Calculated properties

cubic carbon diselenide (CSe2) (No. 205) (at a pressure of 0.5 GPa) was studied in MS-PBEl, where its mean electron effective mass equals 1.74 electron masses. orthorhombic Ag9Cu (No. 47) was studied in DFT (PBEsol), where its lowest optical phonon at the zone centre (negative if imaginary) equals 31.83 cm⁻¹. SiO2 (P6222) (+1.6% uniaxial strain along [0001], other dimensions held) was studied in optB88-vdW, where its energy relative to the unstrained cell equals 2.109 meV/atom and its uniaxial stress, positive in tension equals 3.109 GPa. cubic FeCo3N (No. 221) was studied in rMGGAC (remark: doubtful), where its calculated band gap equals 0.00 eV. Within DSH, orthorhombic Li2HgGeS2Se2 (No. 42) ((001) biaxial strain, ε = +1%) is found to have a calculated smallest direct gap of 2.588 eV. monoclinic MnAu6Ag2 (No. 12) was studied in r2SCAN meta-GGA, where its density of states within about 0.2 eV of the Fermi level equals 0.271 states/eV per atom, its spin polarisation near the Fermi level equals 3.64 % and its largest spin moment on one atom equals 4.408 μB. tetragonal Pt2AgCu3 (No. 123) was studied in EAM (force field), where its bulk modulus equals 149 GPa. Within DFT (PBEsol), tetragonal V12Cu3Ni (No. 139) (remark: doubtful: the cell is unstable against strain in DFT) is found to have an elastic constant C11 of 286.9 GPa, an elastic constant C12 of 152.7 GPa, an elastic constant C13 of 138.6 GPa, an elastic constant C33 of 332.1 GPa and an elastic constant C44 of 83.30 GPa. monoclinic Bi2SbS2 (No. 12) was studied in HSE06 hybrid DFT, where its volume equals 28.7 Å³ per atom. Within DFT-LDA, monoclinic LaBiO3 (No. 12) is found to have a calculated band gap of 2.22 eV. orthorhombic ordered In0.5Ga0.25Al0.25Sb (No. 38) was studied in MACE-MPA-0 (machine-learned potential), where its elastic Debye temperature equals 208.5 K. rhombohedral CdSn3Se4 (No. 166) was studied in DFT (PBEsol), where its volume equals 25.4 Å³ per atom.